First-principles data

Within PBE0-D3(BJ)//ωB97X-D3(BJ), the gas-phase electron-impact dissociative ionization CF3CH2CHF2 + e⁻ → CHF2⁺ + CF3CH2 + 2e⁻ (parent molecule: 1,1,1,3,3-pentafluoropropane) is found to have a thermodynamic threshold energy at 0 K of 12.66 eV. Within CCSD(T)//ωB97X-D3(BJ), the gas-phase dissociative ionization e⁻ + MgMe(NH2) → Mg(NH2) + CH3⁺ + 2 e⁻ (remark: not checked against measurements) is found to have a thermodynamic threshold energy at 0 K of 12.56 eV. the gas-phase ion-pair formation e⁻ + InH(NMe3) → InH⁻ + NMe3⁺ + e⁻ was studied in B2GP-PLYP-D3(BJ)//ωB97X-D3(BJ) (remark: not checked against measurements), where its thermodynamic threshold energy at 0 K equals 8.06 eV. Within PBE0-D3(BJ)//ωB97X-D3(BJ), the gas-phase dissociative ionization e⁻ + Rh(Me-amd)(CO) → Rh(CO)⁺ + Me-amd + 2 e⁻ (Me-amd: N,N'-dimethylacetamidinato) (remark: not checked against measurements) is found to have a thermodynamic threshold energy at 0 K of 10.89 eV. the gas-phase dissociative electron attachment e⁻ + ZrCpH2 → ZrCpH + H⁻ was studied in PBE0-D3(BJ)//ωB97X-D3(BJ) (remark: not checked against measurements), where its thermodynamic threshold energy at 0 K equals 2.25 eV. Within B2GP-PLYP-D3(BJ)//ωB97X-D3(BJ), the gas-phase dissociative ionization e⁻ + InH2(NHMe) → InH2 + NHMe⁺ (rearranged) + 2 e⁻ (remark: not checked against measurements) is found to have a thermodynamic threshold energy at 0 K of 8.95 eV. the gas-phase dissociative ionization e⁻ + HfCl3(NMe2) → HfCl2(NMe2) + Cl⁺ + 2 e⁻ was studied in ωB97M-V//ωB97X-D3(BJ) (remark: not checked against measurements), where its thermodynamic threshold energy at 0 K equals 18.30 eV. Within PBE0-D3(BJ)//ωB97X-D3(BJ), the gas-phase dissociative ionization e⁻ + InMe2Br → InMe2 + Br⁺ + 2 e⁻ (remark: not checked against measurements) is found to have a thermodynamic threshold energy at 0 K of 15.53 eV. Within r²SCAN-D4//ωB97X-D3(BJ), the EI fragmentation pathway HI + e⁻ → I⁺ + H + 2e⁻ (gas phase) (remark: not checked against measurements) is found to have a thermodynamic threshold energy at 0 K of 13.36 eV. the gas-phase dissociative electron attachment e⁻ + SnH(SiH3) → SnH + SiH3⁻ was studied in CCSD(T)//ωB97X-D3(BJ) (remark: not checked against measurements), where its thermodynamic threshold energy at 0 K equals 0.78 eV. Within PBE0-D3(BJ)//ωB97X-D3(BJ), the gas-phase dissociative ionization e⁻ + Si(CH2SiMe3)F3 → Si(CH2SiMe3)F2⁺ (rearranged) + F + 2 e⁻ (remark: not checked against measurements) is found to have a thermodynamic threshold energy at 0 K of 12.35 eV. the gas-phase dissociative electron attachment e⁻ + Ga(iPr) → Ga + iPr⁻ was studied in r²SCAN-D4//ωB97X-D3(BJ) (remark: not checked against measurements), where its thermodynamic threshold energy at 0 K equals 2.43 eV. F⁻ formation from gaseous C2H5F by electron-induced ion-pair dissociation, leaving C2H5⁺ (parent molecule: fluoroethane) was studied in ωB97M-V//ωB97X-D3(BJ) (remark: not checked against measurements), where its thermodynamic threshold energy at 0 K equals 9.49 eV. the electron-induced loss of a singly charged fluorine cation from gas-phase RhF(CO)2 leaving neutral Rh(CO)2 and 2 free electrons was studied in PBE0-D3(BJ)//ωB97X-D3(BJ) (remark: not checked against measurements), where its thermodynamic threshold energy at 0 K equals 21.73 eV. the dissociative attachment process e + WBr3 → Br + WBr2⁻ in the gas phase was studied in CCSD(T)//ωB97X-D3(BJ) (remark: not checked against measurements; a ground state's spin is unsure), where its thermodynamic threshold energy at 0 K equals 1.64 eV. Within PBE0-D3(BJ)//ωB97X-D3(BJ), the gas-phase ion-pair formation e⁻ + RuMe(CO)2 → RuMe(CO)⁻ + CO⁺ + e⁻ (remark: not checked against measurements; a ground state's spin is unsure) is found to have a thermodynamic threshold energy at 0 K of 14.63 eV. the gas-phase dissociative electron attachment e⁻ + TaF5(OMe2) → TaF4(OMe2) + F⁻ was studied in B2GP-PLYP-D3(BJ)//ωB97X-D3(BJ) (remark: not checked against measurements), where its thermodynamic threshold energy at 0 K equals 3.01 eV. the gas-phase ion-pair formation e⁻ + AlH2(OMe) → AlH(OMe)⁺ + H⁻ + e⁻ was studied in B2GP-PLYP-D3(BJ)//ωB97X-D3(BJ) (remark: not checked against measurements), where its thermodynamic threshold energy at 0 K equals 9.77 eV. the electron-induced loss of a singly charged hydrogen cation from gas-phase Ta(O)H2 leaving neutral Ta(O)H and 2 free electrons was studied in B2GP-PLYP-D3(BJ)//ωB97X-D3(BJ) (remark: not checked against measurements; a ground state's spin is unsure), where its thermodynamic threshold energy at 0 K equals 16.82 eV. the gas-phase dissociative electron attachment e⁻ + BH2(NH3) → BH(NH3) + H⁻ was studied in PBE0-D3(BJ)//ωB97X-D3(BJ) (remark: not checked against measurements; a ground state's spin is unsure), where its thermodynamic threshold energy at 0 K equals 3.72 eV. the gas-phase dissociative ionization e⁻ + V(OMe)2 → V(OMe) + OCH3⁺ (rearranged) + 2 e⁻ was studied in B2GP-PLYP-D3(BJ)//ωB97X-D3(BJ) (remark: not checked against measurements), where its thermodynamic threshold energy at 0 K equals 12.12 eV. Within r²SCAN-D4//ωB97X-D3(BJ), the gas-phase dissociative ionization e⁻ + CuCl(C2Me2) → Cu(C2Me2) + Cl⁺ + 2 e⁻ (C2Me2: 2-butyne) (remark: not checked against measurements) is found to have a thermodynamic threshold energy at 0 K of 18.20 eV. the gas-phase dissociative electron attachment e⁻ + CHCl=CHCl → CHClCH + Cl⁻ (parent molecule: (Z)-1,2-dichloroethylene) was studied in CCSD(T)//ωB97X-D3(BJ) (remark: not checked against measurements), where its thermodynamic threshold energy at 0 K equals 0.46 eV. Within B2GP-PLYP-D3(BJ)//ωB97X-D3(BJ), HfF4⁻ formation through loss of neutral AsH3 in DEA to gaseous HfF4(AsH3) (remark: not checked against measurements) is found to have a thermodynamic threshold energy at 0 K of 0.03 eV.